Calculated properties

Task: estimate the PBEsol, for the best-conducting or the mean polarisation result for Li2Cd2In (R3m) (wavelength: 300, thickness: 10).
Answer: Epl of the lowest plasmon mode (best-conducting or average polarization) 9.14 eV

Q: What does r²SCAN+rVV10 give for KAgI2 (Cmc21)?
A: The volumetric mass density is 4.51 g/cm3, the ΔE vs. competing phases is 16 meV atom⁻¹ and the E_coh is 2.72 eV per atom.

Q: What does anisotropic Eliashberg theory in PBEsol give for CaBN (Cmcm)?
A: The Tc (aniso. Eliashberg) is 0.6 K.

Task: estimate the r²SCAN+rVV10 result for B2S3 (P-6c2).
Answer: net spin moment 0.00 μB per atom